tetragonal Ag6ZnGa (space group P4/mmm, #123), Ge on the Ga site (Ge_Ga), 1 out of 4
functional: HSE06
density of states within about 0.4 eV of the Fermi level: 0.263 states/eV per atom

monoclinic HfIn7Bi8 (space group C2, #5), large pair separation
functional: HSE12
density of states within about 0.4 eV of the Fermi level: 0.382 states/eV per atom

yuanjiangite (AuSn)
functional: HSE06
density of states within about 0.4 eV of the Fermi level: 0.273 states/eV per atom

hexagonal Ti3Ni3Ge2Si (space group P-62m, #189), neutral Ge-site vacancy (V_Ge), 27 atoms per supercell
functional: HSE06
density of states within about 0.4 eV of the Fermi level: 0.498 states/eV per atom

trigonal BaSbAs (space group P3m1, #156)
functional: r2SCAN+rVV10
density of states within about 0.4 eV of the Fermi level: 0.280 states/eV per atom

monoclinic Pd2Au5AgHg (space group Cm, #8)
functional: r²SCAN
density of states within about 0.4 eV of the Fermi level: 0.325 states/eV per atom
energy of mixing from Pd2Au5Ag2 and Pd2Au5Hg2 in the C2/m structure: 2.257 meV/atom

trigonal ZrTi2N3 (space group P-3m1, #164)
functional: LDA
density of states within about 0.4 eV of the Fermi level: 0.368 states/eV per atom

orthorhombic Ca5Zn2Al (space group Fmmm, #69)
functional: HISS+SOC
density of states within about 0.4 eV of the Fermi level: 0.545 states/eV per atom

SrZn4Si3 (space group P4/mmm)
functional: HSE06
density of states within about 0.4 eV of the Fermi level: 0.172 states/eV per atom

cubic Ti3Sn (space group Pm-3m, #221), Nb on the Sn site (Nb_Sn), 1 out of 8
functional: PBEsol
density of states within about 0.4 eV of the Fermi level: 1.339 states/eV per atom

tetragonal YIrAl4Si2 (space group P4/mmm, #123)
functional: MS-PBEl
density of states within about 0.4 eV of the Fermi level: 0.303 states/eV per atom

InSb-IV (space group Cmcm), Y substituting for In (site 1 of 2), 1 in 12
functional: rMS-RPBEl
density of states within about 0.4 eV of the Fermi level: 0.384 states/eV per atom